{"compound": "Pb₂CdSnTe₄", "space_group": "R3m, rhombohedral", "method": "TASK", "electron effective mass [m_0]": 0.15}
{"compound": "Cs₂KMoF₆", "space_group": "Fm-3m, cubic", "method": "optPBE-vdW", "remark": "doubtful", "electron effective mass [m_0]": 5.73}
{"compound": "C₁₄H₁₂N₂O₄", "space_group": "P-1, triclinic", "system": "at p = 3 GPa", "method": "TASK", "remark": "doubtful", "electron effective mass [m_0]": 5.02}
{"compound": "phenanthrene (C₁₄H₁₀)", "system": "at p = 1 GPa", "method": "PBEsol+D3(BJ)", "remark": "doubtful", "electron effective mass [m_0]": 2.75}
{"compound": "KNbO3", "space_group": "Pm-3m", "system": "at 12 GPa", "method": "LAK", "electron effective mass [m_0]": 0.42}
{"compound": "C₄H₁₂Ag₂N₄O₈Pt", "space_group": "P2₁/c, monoclinic", "system": "at p = 2 GPa", "method": "r2SCAN+D3(BJ)", "electron effective mass [m_0]": 1.98}
{"compound": "AuNa₂AsS₄", "space_group": "Pmn2₁, orthorhombic", "method": "mBJ", "electron effective mass [m_0]": 0.69}
{"compound": "SnO", "space_group": "Pmn21", "system": "+1.8% shear strain between [001] and [010]", "method": "rev-vdW-DF2", "remark": "doubtful: the differences between the cells may be largely numerical noise or rounding", "electron effective mass [m_0]": 0.34}
{"compound": "Cs₂NaFeBr₆", "space_group": "Fm-3m, cubic", "method": "M06-SX", "remark": "not the ground state; doubtful: the result may have an error that comes from the set-up or the analysis", "electron effective mass [m_0]": 0.85}
{"compound": "krypton (Kr)", "space_group": "Fm-3m, cubic", "system": "at p = 2 GPa", "method": "LDA+SOC", "electron effective mass [m_0]": 0.40, "measured": "Kr (solid, Fm-3m) at ambient pressure: electron mass 0.5 m_e (from Wannier series of methyl iodide impurity, impurity absorption spectra)"}
{"compound": "Ac₂HfN₂S₂", "space_group": "I4/mmm, tetragonal", "system": "-1.5% uniaxial strain parallel to [001]", "method": "HSE", "electron effective mass [m_0]": 0.39}
{"compound": "WSe2", "space_group": "P-6m2", "system": "at 2 GPa", "method": "HSE06+D3", "electron effective mass [m_0]": 0.49}
{"compound": "SrMg₂Sb₂O₈", "space_group": "R-3, rhombohedral", "system": "biaxially strained by +1.5% in the (0001) plane", "method": "r²SCAN", "electron effective mass [m_0]": 0.38}
{"compound": "Ba₃PbW₂O₆F₈", "space_group": "P1, triclinic", "method": "LDA", "remark": "doubtful", "electron effective mass [m_0]": 2.05}
{"compound": "CH₃F₂NOS", "space_group": "P-1, triclinic", "system": "at p = 2 GPa", "method": "mBEEF", "electron effective mass [m_0]": 1.22}
{"compound": "C₅H₄O₃", "space_group": "P2₁/c, monoclinic", "system": "at p = 8 GPa", "method": "rVV10", "electron effective mass [m_0]": 2.28}
{"compound": "KCN₅O₂", "space_group": "Cc, monoclinic", "system": "biaxially strained by -1% in the (001) plane", "method": "GGA-PBEsol", "remark": "doubtful", "electron effective mass [m_0]": 5.51}
{"compound": "C3H7PO2", "space_group": "P-1", "system": "at 2 GPa", "method": "r2SCAN+D3(BJ)", "remark": "doubtful", "electron effective mass [m_0]": 5.38}
{"compound": "Cd₂MgZn₃S₆", "space_group": "Pm, monoclinic", "method": "GLLB-SC", "electron effective mass [m_0]": 0.21}
{"compound": "ordered Mg₀.₁₂₅Zn₀.₈₇₅Te", "space_group": "I-42m, tetragonal", "method": "vdW-DF", "electron effective mass [m_0]": 0.10}
{"compound": "Ag2ZnSnS4", "space_group": "P-42c", "method": "GGA-PBEsol", "remark": "doubtful: the gap is so narrow that the bands may be inverted", "electron effective mass [m_0]": 0.07}
{"compound": "LiCdCl₃", "space_group": "Cmc2₁, orthorhombic", "method": "vdW-DF-C09", "electron effective mass [m_0]": 0.44}
{"compound": "CO2", "space_group": "Pbcn", "system": "at 3 GPa", "method": "TASK", "remark": "doubtful", "electron effective mass [m_0]": 2.75}
{"compound": "Na₂Li₂CaBi₂", "space_group": "R-3m, rhombohedral", "method": "vdW-DF-C09", "electron effective mass [m_0]": 0.05}
{"compound": "zirconia (ZrO₂)", "space_group": "Pnma, orthorhombic", "system": "constrained to the TiO₂ lattice", "method": "GGA-PBEsol", "electron effective mass [m_0]": 1.21}
{"compound": "C₂H₂N₄O₁₂", "space_group": "P2₁/c, monoclinic", "system": "biaxially strained by +1.2% in the (010) plane", "method": "HSE06+D3(BJ)", "electron effective mass [m_0]": 7.41}
{"compound": "cesium bromide (CsBr)", "space_group": "Pm-3m, cubic", "system": "constrained to the TlBr lattice", "method": "LDA", "electron effective mass [m_0]": 0.43}
{"compound": "Mg₂MoO₅", "space_group": "Cmcm, orthorhombic", "method": "GLLB-SC", "electron effective mass [m_0]": 1.65}
{"compound": "Zn₃SbI₃", "space_group": "Pm, monoclinic", "method": "r²SCAN", "electron effective mass [m_0]": 0.20}
{"compound": "K2LiScBr6", "space_group": "I4/m", "method": "GGA-PBEsol", "remark": "doubtful", "electron effective mass [m_0]": 2.39}
{"compound": "Ca4H6BrCl", "space_group": "C2/m", "system": "-1.5% uniaxial strain along [010]", "method": "r²SCAN", "remark": "doubtful", "electron effective mass [m_0]": 0.69}
{"compound": "KIrS₂", "space_group": "R-3m, rhombohedral", "method": "r²SCAN", "electron effective mass [m_0]": 0.42}